compound & case & theory & remark & result \\
\hline
amorphous Al$_2$O$_3$ with 7.2 OH/nm² & reaction O-H* + WCl5 → O-WCl4* + HCl at a full inhibitor layer of (dimethylamino)trimethylsilane (bound by SiMe3(NMe2) + H* → SiC3H9* + C2H7N; 2.7 per nm²), 1.11 nm² supercell & HSE06-D3(BJ)//r2SCAN+rVV10 & not checked against measurements; from a constrained structure, not a true saddle; one patch of a glass that a learned potential made; the slab has a lower form & transition-state level, with the zero of energy at the separated reactants 0.51 eV; barrier height measured from the adsorbed state 1.38 eV; shift of the transition-state energy by the inhibitor, inhibited less uninhibited surface, each at its best site 2.05 eV \\
amorphous WO$_3$ surface bearing 4.1 OH groups per square nanometer, a model of the native oxide on W metal & reaction [C2H3O2]* + Ru(EtCp)2 → EtCp* + [C2H3O2]Ru(EtCp) (Ru(EtCp)2 = bis(ethylcyclopentadienyl)ruthenium) at a full inhibitor layer of acetic acid (bound by AcOH + OH* → C2H3O2* + H2O; 3.4 per nm²), less one molecule per cell,, 1.46 nm² supercell & optB88-vdW//r2SCAN+rVV10 & not checked against measurements; a higher saddle may lie on the way; an inhibitor lifts off the surface, over an unknown barrier; from a constrained structure, not a true saddle; may be too low, as electrons probably enter the slab's coarsely sampled conduction band; one patch of a glass that a learned potential made & transition-state level, with the zero of energy at the separated reactants 1.08 eV \\